Simulation summary

Formula, Space group, System, Method, Remark, Result
non-crystalline In–Ga–Zn oxide with [In]:[Ga]:[Zn] = 1:3:2, -, "Ga atom (neighbours O at 1.84, 1.84 and 1.89 Å; H at 1.97 Å; nearest metal Ga at 2.85 Å; 1.79 Å from the defect) at an O vacancy holding one H (charge 0; as H on metal; the missing O was bonded to 3 Ga; nearest metals Ga at 1.8 Å, Ga at 1.8 Å, Ga at 2.0 Å, Ga at 3.5 Å and Zn at 3.5 Å)", HSE06 on r2SCAN geometries, not checked against measurements; a learned potential made the glass; it may ionize in a larger cell; this method's Ga and In couplings were 30 to 70% too small in two measured radicals; the isotropic part lacks core polarization; this form is never the stable one in HSE06, ⁶⁹Ga Fermi-contact hyperfine constant 668 MHz; principal ⁶⁹Ga hyperfine coupling constant of smallest magnitude 634 MHz; intermediate-magnitude principal value of the ⁶⁹Ga hyperfine tensor 639 MHz; largest-magnitude ⁶⁹Ga A-tensor principal component 729 MHz
OH-covered wurtzite CoO(0001) (5.7 bridging OH/nm²) as a model for the native oxide on Co, -, "reaction [C2H3O2]* + Ru(tmm)(CO)3 → [C2H3O2]Ru(tmm)(CO)2* + CO (Ru(tmm)(CO)3 = tricarbonyl(trimethylenemethane)ruthenium) at a full inhibitor layer of acetic acid (bound by AcOH + OH* → C2H3O2* + H2O; 5.7 per nm²), 1.40 nm² cell, gas at 10 Pa", transition-state theory on HSE06-D3(BJ)//r2SCAN+rVV10, not checked against measurements; an unconfirmed saddle; with estimated vibrations, "log10 of the net turnover frequency in s⁻¹ at 150 °C, neglecting competing reactions -23.1; log10 of the net turnover frequency in s⁻¹ at 250 °C, neglecting competing reactions -18.9; log10 of the net turnover frequency in s⁻¹ at 350 °C, neglecting competing reactions -15.9"
Ru atom dissolved interstitially in amorphous HfSiO4, -, "charge 0, mean over cells", r2SCAN meta-GGA, not checked against measurements; a learned potential made the glass; an electronic state is unsure, migration barrier over 10 Å from the lowest-energy site 1.66 eV
C adatom on the Mo(321) surface with an initial C areal density of 9.0 nm⁻², -, 1.11 nm² cell, rev-vdW-DF2, "the surface itself rearranges; the layer rearranges into a higher form than its reference, and a lower one may exist; the search may have missed a lower arrangement of the layer; may include a further rebuilding of the surface", net Bader charge of the adsorbate -1.32 e; adsorption-induced work function change 0.11 eV; highest-frequency harmonic mode of the adsorbate 724 1/cm
elementary step CHCHO* + * → HCO* + CH* on Ir(211), -, -, harmonic transition-state theory on optB88-vdW//rev-vdW-DF2, the same calculation in rev-vdW-DF2 missed its lab check on barriers, "log10(k_f/s⁻¹) at 200 °C 2.2; log10(k_f/s⁻¹) at 300 °C 4.0; log10(k_f/s⁻¹) at 400 °C 5.4; log₁₀(k_−1/s⁻¹), reverse step, per site with θ = 1 for each reacting adsorbate, T = 300 °C -0.3"
CH3NCH_ads → CH3NC_ads + H_ads step on the Ru/Si-terminated surface of CsCl-type RuSi(110), -, -, r2SCAN+rVV10//rev-vdW-DF2, the same calculation in rev-vdW-DF2 missed its lab check, activation energy from the adsorbed reactant 0.90 eV
cobalt, P63/mmc, "freestanding 0.49 nm thick membrane with (11-20) surface orientation, made, 4 atomic layers", DFT (PBEsol), -, largest local magnetic moment on any atom 1.83 μ_B; algebraically smallest magnetic moment on any atom (largest moment defined as positive) 1.60 μ_B; signed sum of atomic magnetic moments in the 8-atom cell 13.72 μ_B
N dangling bond (backed by two Si) near the interface of Si3N4 on Si(001), -, "0.4 Å into the Si from interface 1, total charge 0, reaction: N• + H2 → N-H + H", HSE06 hybrid DFT, "one path at one site in one model; the released atom ends up bonded, not free; the reactants have a lower arrangement; not checked against measurements", formation energy of the initial state from the neutral dangling bond and gas-phase H2 0.76 eV
"aqueous conversion of [Ag(C6H5N3)(H2O)3]⁺ (roughly tetrahedral, singlet, ligand bound by 1 ring N, protonated at ring N) to [Ag(C6H5N3)(H2O)]⁺ (linear, singlet, ligand bound by 1 ring N, protonated at ring N)", -, "balanced by liquid water; ligand, in any protonation state: benzotriazole", PBE0-D3(BJ)/SMD//B3LYP-D4 with no outer waters, not checked against measurements; a structure keeps a stray imaginary mode, ΔG° at 25 °C -30.8 kJ/mol
niobium, Im-3m, N at an interstitial site, LAK + defect scattering theory, -, "residual resistivity increase per at.% of defects, dilute limit 5.26 μΩ cm per at.%"
c-silicon, -, "substitutional Sn impurity adjacent to a lattice vacancy, charge +1, spin 1/2, about C2h symmetry, nucleus: Si with 4 Si at 2.36 to 2.39 Å, 3.92 Å from the atom with the most spin, mean of 2 alike", DD-PBE0 on HSE06 geometries, sensitive to the k-mesh, local spin population from Voronoi analysis 0.014 electrons
addition WO2Cl2(g) + SiH4(g) → W(SiH3O)(OH)Cl2(g), -, -, transition-state theory with Eckart tunneling on PBE0-D3(BJ)//ωB97X-D3(BJ), "not checked against measurements; needs a change of spin, so may be far slower; may be far slower at low pressure; a path in another spin may be far faster; strong spin-orbit coupling is left out", log10 of the HPL rate coefficient (cm³ molecule⁻¹ s⁻¹) on the singlet PES at 100 °C -39.9; log10 of the HPL rate coefficient (cm³ molecule⁻¹ s⁻¹) on the singlet PES at 200 °C -34.4; log10 of the HPL rate coefficient (cm³ molecule⁻¹ s⁻¹) on the singlet PES at 300 °C -30.8; log10 of the HPL rate coefficient (cm³ molecule⁻¹ s⁻¹) on the singlet PES at 400 °C -28.2